Calculated properties

| crystal | symmetry | system | theory | remark | result |
|---|---|---|---|---|---|
| α-Al2O3 | R-3c | Hg on Al's site, in its lowest form at each charge | HSE | not checked against measurements | ΔV_rel (q = +1, EF = EV) 11.8 Å³; relaxation volume in charge state +1 with the Fermi level at the conduction band minimum 20.1 Å³ |
| Mo3Al | Pm-3n | H trapped at a vacancy of Mo, H next to 3 Mo and 1 Al | r²SCAN | rough, from a coarse k-mesh | trace of the relaxation volume tensor -2.6 Å³ |
| aluminum (Al) | Fm-3m, no. 225 | point defect H_i, lowest-energy site, H coordinated by 4 Al | r²SCAN | rough, from a coarse k-mesh | trace of the relaxation volume tensor 3.0 Å³ |
| copper (Cu) | - | point defect F_i, at the energy minimum of the migration path | RPBE | the same calculation in PBEsol missed its lab check | trace of the relaxation volume tensor 18.5 Å³ |
| gallium nitride (GaN) | - | point defect Ru_Ga, most stable configuration of each charge state | DD-r2SCAN | not checked against measurements | ΔV_rel (q = +1, EF = EV) 2.8 Å³; relaxation volume in charge state +1 with the Fermi level at the conduction band minimum 8.8 Å³; dΔE_f/dε for (001) in-plane biaxial strain (positive in tension), q = +1, εF = 0 at the VBM -99 meV/%; rate of change of formation energy with axial tensile strain, stress applied along [100] only, charge +1, electron chemical potential at the valence band maximum -33 meV/% |
| c-boron nitride | - | point defect Cr_B, most stable configuration of each charge state | DD-r2SCAN | not checked against measurements | ΔV_rel (q = -1, EF = EV) 11.9 Å³; relaxation volume in charge state -1 with the Fermi level at the conduction band minimum 11.3 Å³; minimum dE_f/dε over defect orientations for biaxial tensile strain in the (001) plane, q = -1, EF at the VBM -542 meV/%; (dE_f/dε_∥)_max over orientations, (001) biaxial strain, tension positive, q = -1, EF = E_VBM -450 meV/%; lowest slope of formation energy vs. tensile strain among defect orientations, uniaxial stress along [110], charge -1, Fermi level at the valence band maximum -273 meV/%; max ∂E_form/∂ε for [110] uniaxial stress, tension positive, maximum taken over orientations, charge state q = -1, εF = VBM -227 meV/% |
| germanium (Ge) | - | F_i-C_Ge complex, most stable configuration of each charge state | r²SCAN | - | ΔV_rel (q = -1, EF = EV) -19.2 Å³; relaxation volume in charge state -1 with the Fermi level at the conduction band minimum -26.7 Å³; minimum dE_f/dε over defect orientations for biaxial tensile strain in the (001) plane, q = -1, EF at the VBM 102 meV/%; (dE_f/dε_∥)_max over orientations, (001) biaxial strain, tension positive, q = -1, EF = E_VBM 117 meV/%; lowest slope of formation energy vs. tensile strain among defect orientations, uniaxial stress along [110], charge -1, Fermi level at the valence band maximum 48 meV/%; max ∂E_form/∂ε for [110] uniaxial stress, tension positive, maximum taken over orientations, charge state q = -1, εF = VBM 58 meV/% |
| bixbyite indium oxide | Ia-3, no. 206 | O_i-O_i complex, most stable configuration of each charge state | HSE | not checked against measurements | relaxation volume ΔV_rel of the 0 charge state 16.6 Å³; (dE_f/dε_∥)_min over orientations, (001) biaxial strain, tension positive, q = 0 -198 meV/%; largest (most positive or least negative) strain derivative of the formation energy among defect orientations, (001) biaxial tension, q = 0 -163 meV/%; lowest slope of formation energy vs. tensile strain among defect orientations, uniaxial stress along [110], charge 0 -117 meV/%; strain sensitivity of the defect formation energy under [110] uniaxial tensile stress, signed maximum over orientations (q = 0) -17 meV/% |
| lithium aluminide (LiAl) | Fd-3m, no. 227 | point defect Al_Li | r²SCAN | - | defect relaxation volume (108-site supercell) 4.2 Å³; Bader charge of the Al antisite atom -0.29 e |
| beta-silicon nitride | - | V_N-O_N complex, most stable configuration of each charge state | r²SCAN | the pair may not be bound; not checked against measurements | ΔV_rel (q = +2, EF = EV) -2.0 Å³; relaxation volume in charge state +2 with the Fermi level at the conduction band minimum 2.6 Å³; dΔE_f/dε for (001) in-plane biaxial strain (positive in tension), q = +2, εF = 0 at the VBM -101 meV/%; lowest slope of formation energy vs. tensile strain among defect orientations, uniaxial stress along [100], charge +2, Fermi level at the valence band maximum -99 meV/%; max ∂E_form/∂ε for [100] uniaxial stress, tension positive, maximum taken over orientations, charge state q = +2, εF = VBM 61 meV/% |
| rock-salt TaC | Fm-3m | Ge on Ta's site | r²SCAN | not checked against measurements | trace of the relaxation volume tensor 0.3 Å³; dE_f/dε for biaxial strain in the (001) plane, tension positive -11 meV/%; slope of defect formation energy vs. axial tensile strain, uniaxial stress in the [100] direction -5 meV/% |
| gallium phosphide (GaP) | - | H_i-O_P complex, most stable configuration of each charge state | r²SCAN | not checked against measurements | relaxation volume ΔV_rel of the 0 charge state -7.4 Å³; rate of change of formation energy with (001) in-plane biaxial tensile strain at charge 0 46 meV/%; lowest slope of formation energy vs. tensile strain among defect orientations, uniaxial stress along [110], charge 0 -43 meV/%; strain sensitivity of the defect formation energy under [110] uniaxial tensile stress, signed maximum over orientations (q = 0) 88 meV/% |
| silicon (Si) | - | point defect O_i, at the energy minimum of the migration path | GGA-PBEsol | the same calculation in r2SCAN missed its lab check | relaxation volume ΔV_rel of the 0 charge state 11.5 Å³ |
| A-type lanthanum oxide | - | O_i-Si_La complex, most stable configuration of each charge state | r²SCAN | not checked against measurements | ΔV_rel (q = +2, EF = EV) 8.2 Å³; relaxation volume in charge state +2 with the Fermi level at the conduction band minimum 8.8 Å³ |
| IGZO (InGaZnO4) | P2/m, no. 10 | V_In-Al_Zn complex, ordered cations, ground-state configuration in each charge state | HSEsol | not checked against measurements | ΔV_rel (q = -1, EF = EV) -3.6 Å³; relaxation volume in charge state -1 with the Fermi level at the conduction band minimum -7.2 Å³ |
| titanium trialuminide (Al3Ti) | I4/mmm, no. 139 | point defect Al_Ti, Strukturbericht D0_22 | r²SCAN | - | defect relaxation volume (108-site supercell) 1.8 Å³; Bader charge of the Al antisite atom 0.11 e |
| 3C-SiC | F-43m | Cu on Si's site, in its lowest form at each charge | HSE | the spin is unsure; not checked against measurements | ΔV_rel (q = +1, EF = EV) 2.9 Å³; relaxation volume in charge state +1 with the Fermi level at the conduction band minimum 2.5 Å³; dΔE_f/dε for (001) in-plane biaxial strain (positive in tension), q = +1, εF = 0 at the VBM -57 meV/%; lowest slope of formation energy vs. tensile strain among defect orientations, uniaxial stress along [110], charge +1, Fermi level at the valence band maximum -53 meV/%; max ∂E_form/∂ε for [110] uniaxial stress, tension positive, maximum taken over orientations, charge state q = +1, εF = VBM -7 meV/% |
| HfSiO4 | I41/amd | interstitial F, in the lowest form on its migration path | r²SCAN | a rival form or path lies close; not checked against measurements | ΔV_rel (q = +1, EF = EV) 8.4 Å³; relaxation volume in charge state +1 with the Fermi level at the conduction band minimum 12.3 Å³ |
| CuAl | C2/m | Ru on Cu's site, the 4i Cu site whose nearest neighbor is Al at 2.49 Å, cell with β = 125° | r²SCAN | - | defect relaxation volume (240-site supercell) 3.8 Å³; separation between the defect atom and its nearest Al neighbour 2.46 Å; off-centre displacement of the Ru defect atom from its site 0.09 Å; Bader charge of the Ru defect atom -3.46 e |
| zirconium silicate (ZrSiO4) | I41/amd, no. 141 | H_i-V_O complex, most stable configuration of each charge state | DD-r2SCAN | not checked against measurements | ΔV_rel (q = -2, EF = EV) 2.6 Å³; relaxation volume in charge state -2 with the Fermi level at the conduction band minimum -6.0 Å³ |
| Pd2Al3 | P-3m1, no. 164 | point defect V_Al, Al sublattice, 2d sites | r²SCAN | - | defect relaxation volume (180-site supercell) -3.1 Å³; distance from the vacancy to the nearest Pd atom 2.62 Å |
| magnesium oxide (MgO) | - | point defect Li_Mg, most stable configuration of each charge state | r²SCAN | not checked against measurements | ΔV_rel (q = -1, EF = EV) 0.1 Å³; relaxation volume in charge state -1 with the Fermi level at the conduction band minimum -9.7 Å³; dΔE_f/dε for (001) in-plane biaxial strain (positive in tension), q = -1, εF = 0 at the VBM -2 meV/%; rate of change of formation energy with axial tensile strain, stress applied along [110] only, charge -1, electron chemical potential at the valence band maximum -1 meV/% |
| B2 nickel monoaluminide | - | point defect Pd_Ni | RPBE | not checked against measurements | trace of the relaxation volume tensor 5.4 Å³; dE_f/dε for biaxial strain in the (001) plane, tension positive -35 meV/%; slope of defect formation energy vs. axial tensile strain, uniaxial stress in the [100] direction -10 meV/% |
| rutile tin dioxide | - | point defect Mg_Sn, most stable configuration of each charge state | DD-r2SCAN | not checked against measurements | relaxation volume ΔV_rel of the 0 charge state 2.4 Å³ |